DFT results

## CaH4CdO4 (No. 10)
SevenNet-0+D3(BJ) (machine-learned potential) results
remark: without LO-TO splitting
maximum zone-center phonon frequency (no LO-TO splitting): 3732 cm-1

## InSc2YN4 (No. 119)
DFT-PBEsol results
remark: without LO-TO splitting
maximum zone-center phonon frequency (no LO-TO splitting): 508 cm-1

## SnMn2Ti (No. 40)
MACE-MPA-0 (machine-learned potential) results
remark: without LO-TO splitting
maximum zone-center phonon frequency (no LO-TO splitting): 218 cm-1

## NbTaN2 (No. 187)
DFT-PBEsol results
remark: without LO-TO splitting
maximum zone-center phonon frequency (no LO-TO splitting): 664 cm-1

## HfTi2CN2 (No. 44)
PET-MAD-S 1.6 (machine-learned potential) results
remark: without LO-TO splitting
maximum zone-center phonon frequency (no LO-TO splitting): 642 cm-1

## CdZn2SSe2 (Cm)
DFT-PBE results
remark: without LO-TO splitting
maximum zone-center phonon frequency (no LO-TO splitting): 284 cm-1

## FeCrTe2 (No. 164)
SevenNet-0 (machine-learned potential) results
remark: without LO-TO splitting
maximum zone-center phonon frequency (no LO-TO splitting): 172 cm-1

## zinc silicon nitride (No. 166)
MACE-MPA-0 (machine-learned potential) results
remark: without LO-TO splitting
maximum zone-center phonon frequency (no LO-TO splitting): 665 cm-1

## PtIrSi2 (No. 11)
PET-MAD-S 1.6 (machine-learned potential) results
remark: without LO-TO splitting
maximum zone-center phonon frequency (no LO-TO splitting): 430 cm-1

## L10 PdNi (No. 123)
DFT-PBE results
remark: without LO-TO splitting
maximum zone-center phonon frequency (no LO-TO splitting): 237 cm-1

## HfMoN2O2 (C2/m)
PET-OMAD-S (machine-learned potential) results
remark: without LO-TO splitting
maximum zone-center phonon frequency (no LO-TO splitting): 929 cm-1

## SnNiSb2 (No. 160)
DFT-PBE results
remark: without LO-TO splitting
maximum zone-center phonon frequency (no LO-TO splitting): 215 cm-1

## CrMnAlSb (P21)
PET-OMat-S (machine-learned potential) results
remark: without LO-TO splitting
maximum zone-center phonon frequency (no LO-TO splitting): 342 cm-1

## Al2NiCo (No. 139)
DFT-PBE results
remark: without LO-TO splitting
maximum zone-center phonon frequency (no LO-TO splitting): 356 cm-1

## RuMoSr2O6 (No. 87)
MACE-MPA-0 (machine-learned potential) results
remark: without LO-TO splitting
maximum zone-center phonon frequency (no LO-TO splitting): 508 cm-1

## MoSiC2 (No. 186)
DFT-PBE results
remark: without LO-TO splitting
maximum zone-center phonon frequency (no LO-TO splitting): 758 cm-1

## GeSi3C3Sn (No. 160)
DFT-PBEsol results
remark: without LO-TO splitting
maximum zone-center phonon frequency (no LO-TO splitting): 813 cm-1

## MnVB2 (No. 38)
MACE-MPA-0 (machine-learned potential) results
remark: without LO-TO splitting
maximum zone-center phonon frequency (no LO-TO splitting): 704 cm-1

## In3Al2As2Sb3 (Imm2)
PET-OMat-S (machine-learned potential) results
remark: without LO-TO splitting
maximum zone-center phonon frequency (no LO-TO splitting): 316 cm-1

## GaBAsSb (R3m)
DFT-PBEsol results
remark: without LO-TO splitting
maximum zone-center phonon frequency (no LO-TO splitting): 608 cm-1

## AlIn2Sc2N5 (No. 12)
DFT-PBEsol results
remark: without LO-TO splitting
maximum zone-center phonon frequency (no LO-TO splitting): 630 cm-1

## VTiHfN3 (No. 156)
PET-OMat-S (machine-learned potential) results
remark: without LO-TO splitting
maximum zone-center phonon frequency (no LO-TO splitting): 551 cm-1

## In5As2Sb3 (No. 119)
PET-OMAD-S (machine-learned potential) results
remark: without LO-TO splitting
maximum zone-center phonon frequency (no LO-TO splitting): 203 cm-1

## TiWSi4 (F222)
MACE-MPA-0 (machine-learned potential) results
remark: without LO-TO splitting
maximum zone-center phonon frequency (no LO-TO splitting): 391 cm-1

## PVO4 (No. 82)
PET-OMat-S (machine-learned potential) results
remark: without LO-TO splitting
maximum zone-center phonon frequency (no LO-TO splitting): 992 cm-1

## AlGaInSb3 (No. 156)
PET-OMat-S (machine-learned potential) results
remark: without LO-TO splitting
maximum zone-center phonon frequency (no LO-TO splitting): 302 cm-1

## Hf2TiCN2 (Imm2)
PET-OMat-S (machine-learned potential) results
remark: without LO-TO splitting
maximum zone-center phonon frequency (no LO-TO splitting): 628 cm-1

## Pd2TeSe3 (No. 4)
SevenNet-l3i5 (machine-learned potential) results
remark: without LO-TO splitting
maximum zone-center phonon frequency (no LO-TO splitting): 219 cm-1

## Cu3Ni2 (No. 71)
EAM (force field) results
remark: without LO-TO splitting
maximum zone-center phonon frequency (no LO-TO splitting): 258 cm-1

## MnBi2Se2Te2 (R-3m)
PET-OMat-S+D3(BJ) (machine-learned potential) results
remark: without LO-TO splitting
maximum zone-center phonon frequency (no LO-TO splitting): 162 cm-1

## In2AlAs2Sb (Imm2)
SevenNet-l3i5 (machine-learned potential) results
remark: without LO-TO splitting
maximum zone-center phonon frequency (no LO-TO splitting): 317 cm-1

## La2Pd4CdPb (P-3m1)
PET-MAD-S 1.6 (machine-learned potential) results
remark: without LO-TO splitting
maximum zone-center phonon frequency (no LO-TO splitting): 144 cm-1